Within DFT (PBEsol), ScInN2 [R-3m] (+2% biaxial strain in the (10-10) plane) is found to have an out-of-plane strain ε_⊥ for the (10-10) orientation of -1.153 %.
Within DFT-LDA, ordered LiCl0.5I0.5 [R-3m, #166] (-1.2% biaxial strain in the (10-10) plane) is found to have an out-of-plane strain ε_⊥ for the (10-10) orientation of 0.852 %.
ordered Sc0.8In0.2N [R-3m, #166] (-0.75% biaxial strain in the (10-10) plane) was studied in DFT (PBE), where its out-of-plane strain ε_⊥ for the (10-10) orientation equals 0.383 %.
Ta4MoC5 [R-3m, #166] (-1.5% biaxial strain in the (10-10) plane) was studied in DFT (PBEsol), where its out-of-plane strain ε_⊥ for the (10-10) orientation equals 1.040 %.
Within DFT (PBE), ZnTiCO [R3m, #160] (+1% biaxial strain in the (10-10) plane) is found to have an out-of-plane strain ε_⊥ for the (10-10) orientation of -0.939 %.
Within DFT (PBEsol), FePtPdNi [R3m, #160] (-2% biaxial strain in the (10-10) plane) is found to have an out-of-plane strain ε_⊥ for the (10-10) orientation of 1.848 %.
ordered Sc0.5Al0.5N [R3m, #160] (+0.75% biaxial strain in the (10-10) plane) was studied in DFT (PBEsol), where its out-of-plane strain ε_⊥ for the (10-10) orientation equals -0.622 %.
InBP2 [R3m] (-1.5% biaxial strain in the (10-10) plane) was studied in DFT (PBE), where its out-of-plane strain ε_⊥ for the (10-10) orientation equals 1.284 %.
Within DFT (PBEsol), delafossite copper indium oxide [R-3m, #166] (+0.5% biaxial strain in the (10-10) plane) is found to have an out-of-plane strain ε_⊥ for the (10-10) orientation of -0.509 %.
Within DFT (PBE), ordered Ga0.4Al0.6As [R3m, #160] (-3% biaxial strain in the (10-10) plane) is found to have an out-of-plane strain ε_⊥ for the (10-10) orientation of 1.911 %.
cinnabar-type mercury selenide [P3121, #152] (+1.5% biaxial strain in the (10-10) plane) was studied in DFT (PBEsol) (remark: doubtful), where its out-of-plane strain ε_⊥ for the (10-10) orientation equals -1.459 %.
Cs4HfSnCl12 [R-3m, #166] (-1.5% biaxial strain in the (10-10) plane) was studied in DFT (PBEsol), where its out-of-plane strain ε_⊥ for the (10-10) orientation equals 1.116 %.